Crystal, Space group, Case, Method, Remark, Result
"bare Ru(0001) versus methylated amorphous SiO2 (a model of SiOCH), with 2.8 Si-CH3 and 1.4 OH per nm²", -, "initial uptake of bis(2,4-dimethylpentadienyl)ruthenium after the inhibitor acetic acid (100 Pa; a full layer wherever it stays), precursor at 10 Pa", transition-state theory on r2SCAN+rVV10 (no better than guessing on published processes), "this method missed its lab check on sticking probabilities; first steps on ideal surfaces, not a film's selectivity; one patch of a glass that a learned potential made; the slab may have a lower form; this approach missed its lab check on selectivity; uptake on Ru(0001) is rough; uptake on SiOCH is rough", log10 of the relative uptake rate on Ru(0001) versus SiOCH at 150 °C -22.1; log10 of the relative uptake rate on Ru(0001) versus SiOCH at 250 °C -18.3; log10 of the relative uptake rate on Ru(0001) versus SiOCH at 350 °C -15.7
bare tungsten(110), -, "HfCl4 adsorbed on a full inhibitor layer of dichlorodimethylsilane (bound by SiMe2Cl2 → SiC2H6* + 2 Cl*; 2.0 per nm²), 1.48 nm² periodic slab model", transition-state theory on optB88-vdW//r2SCAN+rVV10, "not checked against measurements; the inhibitors move aside, over an unknown barrier; with estimated vibrations", activation energy for molecular desorption from the Arrhenius equation at 250 °C 1.09 eV; log10(k_des/s⁻¹) for molecular desorption at 150 °C 5.3; log10(k_des/s⁻¹) for molecular desorption at 250 °C 7.8; log10(k_des/s⁻¹) for molecular desorption at 350 °C 9.5
amorphous InGaZnO4, -, "Zn atom (bonded to 4 O; 3.48 Å from the defect) at an O vacancy holding two H (charge 0; as two H on metals; the missing O was bonded to 2 In, 1 Ga and 1 Zn; nearest metals In at 2.1 Å, Zn at 2.2 Å, Ga at 2.3 Å, In at 2.6 Å and Zn at 3.0 Å)", r²SCAN, such values missed their lab check; a learned potential made the glass, C_Q(⁶⁷Zn) -16.6 MHz; η (EFG) 0.81
the reaction CH3C(C)CH* → CH3C(C)C* + H* on Ir(111), -, -, RPBE//rev-vdW-DF2, -, activation barrier relative to the adsorbed reactant 0.92 eV
"AlN with dual cation substitution by Zn (8.33%) and Si (8.33%) in the layered-hexagonal (h-BN-type) phase, layers held planar", -, "wz (0001) in-plane lattice, ε_∥ = -2%, 1 SQS, Al40Zn4Si4N48", PBEsol, not checked against measurements, relative energy (wurtzite film = 0) 569.4 meV per formula unit
Sr2Rh, Fm-3m, at the r2SCAN equilibrium geometry, r²SCAN, the lattice has imaginary phonons at 295 K in one or more functionals, ρ₀λ product (constant mean free path approximation) 16.8 ×10⁻¹⁶ Ω m²
amorphous indium zinc oxide with an atomic In:Zn ratio of 1:1, -, "Zn atom (neighbours O at 1.87, 1.93 and 2.12 Å; nearest metal In at 2.90 Å; 2.32 Å from the defect) at an O vacancy holding one H (charge 0; as H on metal; the missing O was bonded to 2 In and 2 Zn; nearest metals In at 2.0 Å, Zn at 2.1 Å, In at 2.2 Å, Zn at 2.3 Å and Zn at 3.0 Å)", r²SCAN, a learned potential made the glass; it may ionize in a larger cell; this form is never the stable one in HSE06, atomic s spin population ρ_s in the PAW sphere 0.025 electrons; p-electron spin moment of the atom within its PAW sphere 0.038 electrons; local d spin magnetization in the PAW sphere 0.017 electrons
CeO2, Fm-3m, "fluorite-type structure, in tension along [111], other stresses relaxed", r²SCAN, -, d_min(Ce–O) at peak stress (neighbor pairs of the unstrained lattice) 2.31 Å; maximum Ce–O bond length at peak stress (bonds as defined in the unstrained crystal) 2.74 Å; shortest O–O bond length at peak stress among bonds present in the unstrained crystal 2.76 Å; length of the longest original O–O bond at the stress maximum 2.84 Å
amorphous 4:1:1 indium-gallium-zinc oxide, -, "In atom (bonded to 5 O at 2.07 to 2.37 Å), melt-quench model no. 2, without defects", r²SCAN, "such values missed their lab check, which had only other elements; a learned potential made the glass", ¹¹⁵In quadrupole coupling C_Q (eQV_zz/h) 236 MHz; η (EFG) 0.46
"t-ZrO2 (110) slab in vacuum (P42/nmc, 6 cation layers)", -, "indexing cell 3.6 Å × 3.6 Å × 5.2 Å, HF uptake of 1 per 26 Å² per side", HSE06 on r2SCAN+rVV10 geometries, not checked against measurements; it may have no barrier to the lower form; sensitive to the arrangement of H; only metastable; the k-mesh can miss a band edge, ionisation energy (mean of both faces) 8.50 eV; E_vac − E_CBM averaged over both faces 3.02 eV; theoretical bandgap energy (counting any surface states) 5.48 eV
"2,2,6,6-tetramethyl-3,5-heptanedione (enol) adsorbed on bare Cu(111)", -, "coverage 0.67 per nm², intact", r2SCAN+rVV10, -, d_min(O_ads-Cu_surf) 2.34 Å; largest C-O bond length change upon adsorption 0.017 Å; largest C-C bond length change upon adsorption -0.011 Å; largest O-H bond length change upon adsorption -0.010 Å
CCHC(CHC)CHC on Co(0001), -, -, rev-vdW-DF2, -, "d_min(C–Co), adsorbate C to surface Co 1.83 Å; d_max(C-C) within the adsorbate 1.48 Å"
α-quartz SiO2, P3221, "C on O's site next to C on O's site, charge -1, C1 symmetry, atom: the other of the defect's two C, with 1 C and 2 Si as neighbours", r²SCAN, -, "highest single-atom vibrational wavenumber with all other atoms frozen 960 cm⁻¹; Einstein-oscillator wavenumber ν̃_E for one atom vibrating along its second-stiffest axis in an otherwise rigid lattice 860 cm⁻¹; ν̃_E (softest axis, all other atoms fixed) 412 cm⁻¹"
elementary step CH2C(O)CHCO* + * → CHC(O)CHCO* + H* on Ru(10-11), -, -, optB88-vdW//rev-vdW-DF2, the same calculation in rev-vdW-DF2 missed its lab check, activation barrier relative to the adsorbed reactant 0.93 eV
the reaction MoOCl2* → MoOCl* + Cl* on Si-terminated Mo3Si(110), -, -, optB88-vdW//rev-vdW-DF2, this method puts whole depositions too far uphill, "surface reaction energy ΔE, each adsorbate in its own cell -0.02 eV"
technetium–silver neutral-atom pair in isolation, -, "lowest electronic state found, unrestricted calculation", scalar-relativistic LDA, unlike r2SCAN's, N↑ − N↓ at 1.5 Å separation 2